Computed values

When Ca8Mg3Zn3 (Amm2) is calculated with r2SCAN, the density is 2.315 g/cm3, the average nearest-neighbour interatomic distance is 3.171 angstrom, the cell parameter a is 5.252 angstrom, the lattice parameter b is 5.251 angstrom, the c-axis length is 30.67 angstrom and the average distance from Mg to its 12 nearest neighbors is 3.361 angstrom. We ran HISS+SOC on Nb1 Pd1 Ti1 Zn1 (110) (No. 99) (slab thickness = 5.9 Å) and found that its computed band gap Eg is 0.00 eV.